Computed values

| formula | space group | case | method | E_f [eV atom⁻¹] |
|---|---|---|---|---|
| Sc3AlSi2 | Cmcm | - | r2SCAN+rVV10 | -0.7 |
| Ga2Sr3P4 | C2/c | - | r2SCAN | -1.1 |
| GaZn3Sr | I4mm | - | PBEsol | -0.3 |
| Hf3Te | I-4 | - | r2SCAN | -0.4 |
| GaPdLa | Pnma | - | r2SCAN | -0.9 |
| In2CdGd | Cmcm | - | r2SCAN | -0.4 |
| Sc2PtGe | P21/m | - | r2SCAN | -1.1 |
| Cs2GeTe3 | C2/m | - | r2SCAN+rVV10 | -0.8 |
| Ga2Ta4N | Pbam | - | r2SCAN+rVV10 | -0.6 |
| Hf4ScN | C2/c | - | r2SCAN | -0.7 |
| Bi2CaSe2F4 | I4/mmm | - | r2SCAN | -2.3 |
| EuCe2BaO6 | Pmn21 | - | HSE06 | -3.2 |
| AgPmSb2 | P4/nmm | - | r2SCAN+rVV10 | -0.8 |
| Mg4ZrTi5O16 | P1 | no spin | r2SCANh | -3.3 |
| Sn2BeMgP4 | I-4 | - | r2SCAN | -0.3 |
| TiV3C2As2 | P3m1 | - | PBEsol | -0.7 |